Compound	Space group	System	Method	Remark	Result
monoclinic Ca3HfZr2N6 (100)	No. 12	21.1 Å thick layer	PET-OMat-S (machine-learned potential)	-	surface energy 0.92 J/m²
tetragonal KGaPo2	No. 140	Pb at the Ga position, 1/8 substitution	DFT-HSE06	-	substitution energy 0.67 eV
monoclinic CsHgBrI2	No. 11	-	DFT-HSE06	-	formation energy -1.10 eV per atom
tetragonal RuPt2CuAl8	No. 89	neutral vacant Pt site (next to 8 Al and 2 Cu), 24-atom host supercell	DFT-r2SCAN	-	density of states within about 0.4 eV of the Fermi level 0.403 states/eV per atom
hexagonal PtAg3	No. 187	-	PET-MAD-S 1.6 (machine-learned potential)	-	bulk modulus 119 GPa
Ta2NbSbO10	Cm	neutral O vacancy (site 1 of 8), 28-atom cell, from the pure elements	DFT-PBEsol	-	formation energy 2.06 eV
RhPt5	Cmmm	(100) surface, 9.7 Å film	PET-MAD-S 1.6 (machine-learned potential)	-	surface energy 2.06 J/m²
orthorhombic WMoSe2Te2	No. 25	-	DFT (LDA)	-	theoretical widest gap near the Fermi level 0.729 eV; theoretical gap between filled and empty levels 0.729 eV
triclinic Pb4Hf2Ti2SeO11	No. 1	short dopant–dopant distance	DFT-HSE06	-	theoretical widest gap near the Fermi level 2.991 eV; theoretical gap between filled and empty levels 2.991 eV
Fr3HBr2	P-3m1	-	DFT-PBEsol	-	electron effective mass 0.41 electron masses
CaY3	P63/mmc	-	MGGAC	-	theoretical band gap 0.00 eV
Ag4CuIn3	P3m1	(11-20) surface, 6.1 Å film	DFT (LDA)	doubtful: it includes the strain energy of another functional's geometry	surface energy 0.92 J/m²
Hf4AgPd3Cu4	I4mm	-	DFT-PBEsol	-	density of states within about 0.4 eV of the Fermi level 0.417 states/eV per atom; shear modulus (Hill average) 54.16 GPa; Young's modulus (Hill average) 146.2 GPa; highest zone-centre vibration of the computed cell 187.2 cm⁻¹; energy of mixing from HfPdCu and HfAgCu in the P4/mmm structure -14.58 meV/atom; Poisson's ratio (Hill average) 0.350
orthorhombic BaPbHf2O6	No. 38	neutral Ba self-interstitial, pure-element reservoirs, 30-atom supercell	DFT-HSE06	doubtful: two programs disagree under PBEsol	formation energy 2.42 eV
rutile VO2	P42/mnm	Co substituting for V, 25% Co	DFT-r2SCAN	-	density of states within about 0.4 eV of the Fermi level 0.354 states/eV per atom; spin polarisation near the Fermi level 84.64 %; net spin moment of the cell 1.993 μB; largest spin moment on one atom 0.775 μB
BaIr2Sn2	-	(010) film, about 12 Å thick (on the ordered crystal's own axes), with Si for the outermost Sn	DFT-HSE06	-	density of states within about 0.2 eV of the Fermi level 0.353 states/eV per atom
rhombohedral Ba2AuO2I	No. 166	neutral vacant Au site, 24-atom host supercell	r²SCAN+rVV10	-	net spin moment of the cell 1 μB; largest spin moment on one atom 0.088 μB
Ti4Au4Al3Tl	P-43m	-	HISS	-	electron effective mass 0.63 electron masses
monoclinic Ta2NiRh3	No. 5	-	DFT (LDA)	doubtful: it includes the strain energy of another functional's geometry	energy of mixing from TaRh2 and TaNi2 in the Immm structure 10.39 meV/atom
CoAlCl6	C2	sheet, 3 layers	r²SCAN+rVV10	-	cleavage energy 0.23 J/m²
cubic IrRhIn2 (110)	No. 225	9.1 Å thick layer	HISS+SOC	doubtful	density of states within about 0.2 eV of the Fermi level 0.312 states/eV per atom
rhombohedral Nb3W	No. 166	neutral vacant W site, 32-atom host supercell	DFT-r2SCAN	-	mean outward shift of the defect site's first shell of neighbours -0.062 Å; largest shift of a host atom 0.098 Å
orthorhombic Y4Au3Al	No. 25	neutral vacant Y site (next to 4 Al and 3 Au), 32-atom host supercell	DFT-HSE06	-	density of states within about 0.4 eV of the Fermi level 0.642 states/eV per atom
monoclinic MgHf2Ni9	No. 12	Fe at the Ni position (site 2 of 3), 1/27 substitution	DFT-r2SCAN	-	density of states within about 0.4 eV of the Fermi level 0.809 states/eV per atom; spin polarisation near the Fermi level -26.32 %; net spin moment of the cell 7.684 μB; largest spin moment on one atom 3.124 μB